Calculated properties

The initial uptake of dicarbonyl(cyclopentadienyl)(ethyl)ruthenium with no inhibitor on bare ruthenium(0001) versus amorphous HfO2, OH coverage 6.7 nm⁻² (p_precursor = 10 Pa) was studied in transition-state theory on optB88-vdW//r2SCAN+rVV10 (no better than guessing on published processes) (remark: r2SCAN+rVV10 missed its lab check on sticking probabilities; first steps on ideal surfaces, not a film's selectivity; one patch of a glass that a learned potential made; this approach missed its lab check on selectivity; uptake on HfO2 may be too high; uptake on Ru(0001) may be too high), where its orders of magnitude by which uptake on Ru(0001) is faster than on HfO2 at 150 °C equals 8.5, its orders of magnitude by which uptake on Ru(0001) is faster than on HfO2 at 250 °C equals 8.0 and its orders of magnitude by which uptake on Ru(0001) is faster than on HfO2 at 350 °C equals 7.7.